1. CoFe3Ni5Pt [Pm, monoclinic]: r2SCAN density of states within about 0.4 eV of the Fermi energy 0.685 states/eV per atom, spin polarisation in the vicinity of the Fermi level -56.74 %, largest atomic spin magnetic moment 2.995 μB
2. PdSr2Zn5 [P21/m, monoclinic], Ga_{Zn} center (3-fold site), substitution level 1/20: optPBE-vdW density of states within about 0.4 eV of the Fermi energy 0.477 states/eV per atom
3. Ba6IrPt2 [R-3], Y substituting for Ba, 1 in 24: vdW-DF-C09 density of states within about 0.4 eV of the Fermi energy 0.615 states/eV per atom
4. Ba2InPd4Sn3 [P-4m2, tetragonal], V_{Pd}[0] center (site 2 of 3), supercell of 30 atoms: PBEsol density of states within about 0.4 eV of the Fermi energy 0.599 states/eV per atom